| Compound | Space group | Case | Functional | Remark | EA [eV] |
|---|---|---|---|---|---|
| C10H12FeN6O2PdS4 | P-1 | (110) surface, ending in H over half a plane of H, C, H, HO, S and C, from the bulk band edges | DFT-HSE06 | - | 3.82 |
| (10-12)-oriented AlO6ScTe surface | P-31c, no. 163 | outermost layer 2 O, subsurface 2 O and AlTe, from the bulk band edges | DFT-r2SCAN | - | 4.03 |
| (001)-oriented AgCu2PSe4 surface | I-42m, no. 121 | outermost layer half a layer of Cu, subsurface 2 Se, from the bulk band edges | DFT-r2SCAN | - | 4.28 |
| (100)-oriented Al4O7Sn surface | Pmn21, no. 31 | outermost layer SnO, subsurface AlO, from the bulk band edges | DFT-HSE06 | - | 1.86 |
| (100)-oriented Ba4Cu2O7 surface | P21/c, no. 14 | outermost layer Ba2O2, subsurface Cu2O3, from the bulk band edges | DFT-r2SCAN | - | 1.97 |
| Zn2GaPN4 | I-4 | (001) surface, ending in half a plane of N over ZnP, from the bulk band edges | DFT-r2SCAN | - | 4.71 |
| Cd5TeS4 | I-4m2 | (001) surface, ending in half a plane of Cd over S, Cd, S, Cd, S, Cd and S, from the bulk band edges | r2SCAN+rVV10 | - | 4.46 |
| MgCd3S4 | P-43m | (100) surface, ending in half a plane of Cd over 2 S, from the bulk band edges | r2SCAN+rVV10 | - | 4.00 |
| (001)-oriented Se4SnZn2 surface | I-42m, no. 121 | outermost layer half a layer of Sn, subsurface 2 Se, from the bulk band edges | DFT-HSE06 | - | 3.71 |
| (001)-oriented Bi3PS3 surface | P21/m, no. 11 | outermost layer S, subsurface Bi2P, from the bulk band edges | r2SCAN+rVV10 | - | 3.94 |
| (001)-oriented orthorhombic perovskite lead zirconate surface | Pbam, no. 55 | outermost layer 2 O, subsurface 2 Zr, from the bulk band edges | DFT-r2SCAN | - | 2.02 |
| PbSe2 | Pa-3 | (100) surface, ending in Se over Pb, from the bulk band edges | DFT-HSE06 | - | 3.37 |
| (101)-oriented CoCu2O2S2Sr2 surface | I4/mmm, no. 139 | outermost layer half a layer of Sr, subsurface O, from the bulk band edges | DFT-r2SCAN | - | 1.15 |
| (101)-oriented H7Mg2Sm surface | P41212, no. 92 | outermost layer 3 H, subsurface H, from the bulk band edges | DFT-HSE06 | 4f levels left out | 2.65 |
| SrGe2F6 | C2/m | (110) surface, ending in F over Ge, from the bulk band edges | DFT-HSE06 | - | 1.88 |
| Zn5SeS4 | I-4m2 | (001) surface, ending in half a plane of Zn over S, Zn and Se, from the bulk band edges | DFT-r2SCAN | - | 3.31 |
| CsEuBr3 (cesium europium bromide) | Pnma, no. 62 | (001) surface plane, outermost layer 2 Br, subsurface Br, from the bulk band edges | DFT-HSE06 | - | 1.95 |
| (100)-oriented Ba6O8Zr surface | Fm-3m, no. 225 | outermost layer O, subsurface Ba4O2, from the bulk band edges | DFT-r2SCAN | - | 0.40 |
| C9H4FeN2O4 | P21/c | (001) surface, ending in H (out of CH2) over N (out of CN), C (out of CH), H (out of CH), C (out of CN), N, CH (out of CH2) and C, from the bulk band edges | r2SCAN+rVV10 | - | 3.85 |
| BaCuScSe3 | Cmcm | (011) surface, ending in Cu over 2 Se, from the bulk band edges | DFT-HSE06 | - | 3.98 |
| (101)-oriented CaMo2O8Sr surface | I-4m2, no. 119 | outermost layer O, subsurface Mo, O and 2 O, from the bulk band edges | DFT-r2SCAN | - | 5.24 |
| (112)-oriented double perovskite MoO6Sr2Zn surface | I4/m, no. 87 | outermost layer 2 O, subsurface O, from the bulk band edges | DFT-r2SCAN | - | 3.95 |
| (102)-oriented Br5Sn2Tl surface | I4/mcm, no. 140 | outermost layer Sn, subsurface Br, from the bulk band edges | DFT-HSE06 | - | 3.52 |
| PtSe2 | Pbca | (001) surface, ending in Se over Pt, from the bulk band edges | r2SCAN+rVV10 | - | 4.19 |
| CaSi2B2O8 | P-1 | (001) surface, ending in O over O and O, from the bulk band edges | DFT-r2SCAN | - | 1.08 |
| (010)-oriented CsPPbSe4 surface | Pnma, no. 62 | outermost layer half a layer of Se, subsurface CsPbPSe2, from the bulk band edges | DFT-HSE06 | - | 3.25 |
| MgNiO2 | P4/mmm | (210) surface, ending in MgO over NiO, from the bulk band edges | DFT-HSE06 | - | 0.87 |
| (110)-oriented Al4AsSb3 surface | P-43m, no. 215 | outermost layer Al2SbAs, subsurface Al, from the bulk band edges | DFT-HSE06 | - | 3.80 |
| (111)-oriented C8H10BaN2O7 surface | C2/c, no. 15 | outermost layer 2 H (out of CH4O2), subsurface O, half a layer of H, CH2O2 (out of CH4O2) and H, from the bulk band edges | DFT-HSE06 | - | 1.78 |
| (110)-oriented BaF4OV surface | Fdd2, no. 43 | outermost layer OF, subsurface F, from the bulk band edges | DFT-HSE06 | - | 3.31 |
| K4(H6TeO6)(P4O12)·2H2O | C2/c | (11-1) surface, ending in H (out of HOP) over O (out of KH2O), O (out of TeO2), KH2 (out of KH2O), 2 O (out of HO3), OP (out of HOP), half a plane of H, H, K (out of KHO) and O, from the bulk band edges | DFT-HSE06 | - | 2.18 |
| (110)-oriented H5K3Zn surface | I4/mcm, no. 140 | outermost layer K, subsurface 2 H, from the bulk band edges | DFT-r2SCAN | - | -0.42 |